Within r2SCAN+rVV10, Mg3ZnS4 in P-43m is found to have a mass density of 2.55 g/cc, an energy relative to competing phases of 56 meV per atom and an atomization energy per atom of 3.89 eV atom⁻¹.
LiIr4Al3 in I4/mmm was studied in r2SCAN, where its lowest antisite pair formation energy equals 0.17 eV.
Ca7CdHf12O32 in Cm, #8 was studied in r2SCAN, where its E_f equals -3.54 eV atom⁻¹.
Ge3Nb5 in I4/mcm, #140 was studied in r2SCAN, where its atomic volume equals 16.7 A^3/atom.
Within r2SCAN+rVV10, without spin-orbit coupling, at 300 K, BiSc3S6 in P21/m is found to have an electron DOS mass of 1.77 mₑ and a density of states effective mass of holes m_dh of 1.46 mₑ.
Within r2SCAN, FePt2 in I4/mmm, #139 is found to have a calculated electronic band gap of 0.00 eV.
CaBi2O6 in P-31m was studied in r2SCAN, where its shear elastic modulus equals 43 GPa and its E-modulus equals 112 GPa.
Within r2SCAN+rVV10, As2SnZn in P-4m2, #115 is found to have a compression modulus of 66 GPa.
The (010) face of NbO4Pu in C2/c, #15 was studied in r2SCAN, where its depth of the conduction band minimum below the vacuum level in semilocal DFT equals 3.96 eV and its ionization potential (semilocal DFT) equals 4.68 eV.
The (0001) face of rhombohedral CdO3Ti was studied in r2SCAN+rVV10, where its ionization potential (IP) equals 5.87 eV.
Bi7Cu16HfO32 in C2, #5 was studied in r2SCAN+U, where its mass density equals 8.26 g/cc, its energy relative to competing phases equals 31 meV per atom and its N(E_F) equals 0.16 per eV per atom.
InS3Sc in I41/amd, #141 was studied in r2SCAN+rVV10, without spin-orbit coupling, averaged at 300 K, over all directions, where its average hole effective mass equals 2.90 mₑ.
Within r2SCAN+rVV10, Cr2O8Pt in P-3, #147 is found to have an E_f of -1.38 eV atom⁻¹.
Within r2SCAN+rVV10, a neutral Ag-site vacancy in Ag2HgSe4Sn in I-4, #82 (Ag-rich conditions) is found to have an E_form of 0.63 eV.
Within HSE06, as a correction to r2SCAN+rVV10, the (100) face of BaBiKO6W in F-43m, #216 (against: GaAs) (remark: about 1.9 eV more on a face of like energy; a learned potential puts a cut that couldn't be used 0.07 J/m² lower; the crystal distorts in a learned potential) is found to have a HSE06-calculated ionization energy (IE) of 3.99 eV and an electron affinity χ calculated with HSE06 of 1.01 eV.
Ca16Ge15N32Sn in I-4, #82 (start: r²SCAN) was studied in GW (G0W0@r2SCAN), where its calculated electronic band gap equals 4.19 eV.